DFT results

Co(CH2CHCH2)/CoSi2(111) (Si-terminated, Si precoverage 16.1 nm⁻²), supercell area of 1.12 nm² by rev-vdW-DF2 -> shortest bond from adsorbate Co to surface Si 2.17 Å, longest Co-C bond length within the adsorbate 2.10 Å, C-H bond length within the adsorbate 1.09 Å, C-C bond length within the adsorbate 1.42 Å
Co(tmeda)Cl2 adsorbed on Co/Si-terminated CoSi(100) precovered with 14.1 Si per nm², 1.56 nm² cell, tmeda: tetramethylethylenediamine by rev-vdW-DF2 (remark: the surface itself rearranges; an adsorbed state may be short-lived) -> shortest bond from adsorbate Co to surface Si 2.22 Å, shortest bond from adsorbate Cl to surface Si 2.33 Å, C-N bond length within the adsorbate 1.48 Å, C-C bond length within the adsorbate 1.52 Å, Co-N bond length within the adsorbate 2.22 Å, longest Co-Cl bond length within the adsorbate 2.35 Å